DFT results

Ni$_3$V$_5$Hf$_2$ in P2$_1$/m, no. 11 by r2SCAN → calculated band gap 0.00 eV
CaHfB$_2$O$_6$ in R3, no. 146 by PBE0 → calculated band gap 7.70 eV
ordered Sc$_{0.2}$Ga$_{0.8}$N in Pmn2$_1$, no. 31 by r2SCAN → calculated band gap 0.88 eV
Cu$_2$BaO$_2$ in I4$_1$/amd, no. 141 by r2SCAN → calculated band gap 1.58 eV
Al$_4$Be$_{15}$O$_{21}$ in Cm, no. 8 by PBE0 → calculated band gap 9.65 eV
Pd$_3$Cu$_2$Te$_4$ in P$\bar{3}$m1, no. 164 by r2SCAN+rVV10 → calculated band gap 0.00 eV
Gd2S3-type Y2O3 in Pnma by r2SCANh → calculated band gap 4.13 eV [experiment: Y2O3 (Ia-3): band gap = 5.8 eV]
Mg3B6C8 in P63 by HSE06 → calculated band gap 1.75 eV
TiWB2 in Amm2 by r2SCAN → calculated band gap 0.00 eV
IrCd$_3$O$_6$ in R$\bar{3}$c, no. 167 by HSE06 → calculated band gap 1.72 eV
MgCO3·5H2O in P1 by HSE06 → calculated band gap 6.53 eV
NiAl2GeO6 in R3 by HSE06 → calculated band gap 5.11 eV
Y$_3$O$_3$TeCl in R3m, no. 160 by HSE06 → calculated band gap 1.59 eV
Be$_5$P$_3$ in I$\bar{4}$m2, no. 119 by r2SCAN+rVV10 → calculated band gap 0.00 eV
AlInMnSe$_4$ in I$\bar{4}$, no. 82 by r2SCAN+rVV10 → calculated band gap 1.93 eV
ordered Cr$_2$Se$_{0.5}$S$_{2.5}$ in C2, no. 5 by HSE06 → calculated band gap 1.25 eV
Ag$_5$H$_2$F$_{12}$ in P2$_1$/c, no. 14 by HSE06 → calculated band gap 2.54 eV
Pb$_2$CsBSe$_4$ in R3, no. 146 by HSE06 → calculated band gap 1.25 eV
AuNaF$_2$ in R$\bar{3}$m, no. 166 by GW (G₀W₀@HSE06) → calculated band gap 3.99 eV
Y$_3$BO$_3$N$_2$ in Pmmm, no. 47 by HSE06 → calculated band gap 3.82 eV
Ru$_2$AuAgSe$_5$ in Pca2$_1$, no. 29 by r2SCAN+rVV10 → calculated band gap 0.21 eV
TaNbSi2N6 in C2/c by r2SCAN → calculated band gap 1.71 eV
WTiS$_4$ in P312, no. 149 by r2SCAN+rVV10 → calculated band gap 0.00 eV
Zn$_2$Ag$_2$SiO$_5$ in P$\bar{1}$, no. 2 by r2SCAN → calculated band gap 0.48 eV